{"formula": "NBN(ads) → BN(ads) + N(ads) on the Ir(211) surface", "xc": "RPBE//rev-vdW-DF2", "remark": "the barrier may be too low, as DFT didn't follow the whole path", "energy barrier for the surface reaction from the adsorbed initial state [eV]": 0.52}
{"formula": "CH3C(CH3)OH(ads) → CH3C(CH3)O(ads) + H(ads) on the Co(0001) surface", "xc": "r2SCAN+rVV10//rev-vdW-DF2", "remark": "the same calculation in rev-vdW-DF2 missed its lab check", "energy barrier for the surface reaction from the adsorbed initial state [eV]": 0.80}
{"formula": "reaction W((CH3)3CN)* → W(CH3C(CH2)(CH3)N)* + H* on Si-terminated tetragonal WSi2(112)", "xc": "RPBE//rev-vdW-DF2", "energy barrier for the surface reaction from the adsorbed initial state [eV]": 2.31}
{"formula": "RuO(OH)(ads) → RuO2(ads) + H(ads) on the Ru(0001) surface", "xc": "RPBE//rev-vdW-DF2", "energy barrier for the surface reaction from the adsorbed initial state [eV]": 1.03}